Calculated properties

Sn$_{3}$GeSi$_{2}$N$_{8}$ in R3m, rhombohedral was studied in GW (G0W0@r2SCAN), where its theoretical largest gap near E$_{F}$ equals 2.363 eV and its theoretical HOMO-LUMO gap equals 2.363 eV.
Within r2SCAN+D3(BJ), a substitutional As impurity at the S site (As$_\text{S}$) (site 4 of 6) in ZrSn$_{3}$S$_{6}$Se$_{2}$ in P3m1, trigonal (sublattice concentration 1/18) is found to have a substitutional energy of 2.2 eV.
Within PET-MAD-S 1.6 (machine-learned potential), ordered Ta$_{0.5}$Nb$_{0.5}$Mo in P4/mmm, tetragonal is found to have a lowest zone-center optical phonon frequency (negative if imaginary) of 109.3 cm⁻¹.
Within optB86b-vdW, Sc3Pd2Cu in P4/mmm is found to have a mean density of states in a window of roughly ±0.2 eV centred on E$_{F}$ of 0.686 states/eV per atom.
Sc$_{4}$As$_{3}$S in Cmmm, orthorhombic was studied in r2SCAN, where its mean density of states in a window of roughly ±0.4 eV centred on E$_{F}$ equals 0.253 states/eV per atom.
Within HSE06, La$_{5}$YAg$_{4}$ in P4/mmm, tetragonal is found to have a mean density of states in a window of roughly ±0.2 eV centred on E$_{F}$ of 0.798 states/eV per atom.
Within PET-OMat-S (machine-learned potential), La$_{2}$Sc$_{2}$BiSb in I4mm, tetragonal is found to have an isotropic shear modulus μ (Hill approximation) of 25.57 GPa, a Young's modulus E in the Hill approximation of 66.92 GPa, a C$_{11}$ of 82.12 GPa, a C$_{12}$ of 52.03 GPa, a C$_{13}$ of 40.71 GPa and a C$_{33}$ of 93.19 GPa.
Within LDA, ScBiSb2S6 in Cm (remark: doubtful: it includes the strain energy of another functional's geometry) is found to have a formation energy per atom of -0.7 eV atom⁻¹.
MnCo8 in I4/mmm was studied in PET-OMat-S (machine-learned potential) (remark: without LO-TO splitting), where its highest-frequency Γ mode without LO–TO splitting equals 250 cm⁻¹.
Fe$_{4}$CoSi in P4/mmm, tetragonal was studied in MACE-MPA-0 (machine-learned potential), where its incompressibility equals 210 GPa.
The (100) surface of LaPtGa2Al in Imm2 (4.3 Å film) was studied in rev-vdW-DF2 (remark: doubtful: it includes the strain energy of another functional's geometry), where its surface formation energy equals 1.4 J/m^2.
Pd$_{2}$Ni$_{2}$SnGe in P$\bar{1}$, triclinic was studied in HSE06, where its theoretical band gap E$_{g}$ equals 0.0 eV.